Computed values

## Sc₂NiCuGa₄ in Amm2, orthorhombic
r²SCAN results
shear modulus: 72.5 GPa
Young modulus: 180 GPa
Poisson's ratio: 0.24
density: 6.57 g/cc
bulk modulus under hydrostatic loading: 114 GPa
A^U: 0.48

## Rh₅AuIn₄ in P4/mmm, tetragonal
r²SCAN results
shear modulus: 65.9 GPa
Young modulus: 176 GPa
Poisson's ratio: 0.33
density: 11.9 g/cc
bulk modulus under hydrostatic loading: 175 GPa
A^U: 0.92

## Ca9In3N2 in P-3m1
r²SCAN results
shear modulus: 31.0 GPa
Young modulus: 73.3 GPa
Poisson's ratio: 0.18
density: 3.25 g/cc
bulk modulus under hydrostatic loading: 38.6 GPa
A^U: 0.20

## KH₂C₁₀O₈S₄ in P1̄, triclinic
r²SCAN results
shear modulus: 6.8 GPa
Young modulus: 17.8 GPa
Poisson's ratio: 0.30
density: 2.01 g/cc
bulk modulus under hydrostatic loading: 12.8 GPa
A^U: 7.4

## Rh₄ZnIn₃ in P4/mmm, tetragonal
r²SCAN results
shear modulus: 78.2 GPa
Young modulus: 205 GPa
Poisson's ratio: 0.31
density: 10.9 g/cc
bulk modulus under hydrostatic loading: 178 GPa
A^U: 0.19

## Pd2CuSn in Pmma
r²SCAN results
shear modulus: 32.1 GPa
Young modulus: 89.9 GPa
Poisson's ratio: 0.40
density: 10.7 g/cc
bulk modulus under hydrostatic loading: 154 GPa
A^U: 2.2
experimental value: Pd2CuSn (cabriite): density = 10.7 g/cm³

## SrLa₅ in P4/mmm, tetragonal
r²SCAN results
shear modulus: 14.5 GPa
Young modulus: 35.0 GPa
Poisson's ratio: 0.20
density: 5.25 g/cc
bulk modulus under hydrostatic loading: 19.6 GPa
A^U: 0.70

## 3R-Ta₂CS₂
r2SCAN+rVV10 results
shear modulus: 47.2 GPa
Young modulus: 117 GPa
Poisson's ratio: 0.24
density: 9.09 g/cc
bulk modulus under hydrostatic loading: 50.5 GPa
A^U: 7.9